First-principles data

the magnesium vanadium oxide MgV4O10 (P-1, #2) was studied in DFT-HSE06, where its lattice constant a equals 4.967 Å, its lattice constant b equals 5.290 Å and its lattice constant c equals 7.745 Å.
Within DFT-r2SCAN, sodium orthotitanate (P-1, #2) is found to have a lattice constant a of 5.727 Å, a lattice constant b of 5.740 Å and a lattice constant c of 8.653 Å.
Within DFT-r2SCAN, VRuAg2 intermetallic (P4/nmm, #129) is found to have a lattice constant a of 2.945 Å, a lattice constant c of 14.25 Å, a density of 9.878 g/cm³, a mean distance to the nearest neighbour of 2.669 Å and a shortest distance between two atoms of 2.458 Å.
the lanthanum copper oxide La4Cu2O (I4/mmm, #139) was studied in DFT-r2SCAN, where its lattice constant a equals 4.992 Å, its lattice constant c equals 14.36 Å, its density equals 6.485 g/cm³, its mean distance to the nearest neighbour equals 2.634 Å and its shortest distance between two atoms equals 2.496 Å.